| compound | case | theory | remark | electron affinity [eV] |
|---|---|---|---|---|
| zirconium diselenide | atomically thin sheet | r²SCAN | - | 5.15 |
| SnSb2Te4 | sheet, +3% biaxial strain in its plane | LDA | - | 4.73 |
| CaHI | sheet | PBEsol | - | 2.71 |
| InGa5Te6 | sheet, -1.2% biaxial strain in its plane | PBEsol | - | 3.54 |
| ScAsSe2Te | sheet | r²SCAN | doubtful | 4.29 |
| HfSSe | atomically thin sheet | HSE06 | - | 4.83 |
| GeSb2Se4 | sheet | HSE06 | doubtful | 5.51 |
| molybdenum disulphide | atomically thin sheet, +2% uniaxial strain along the shortest lattice vector, other dimensions fixed | LDA | - | 4.74 |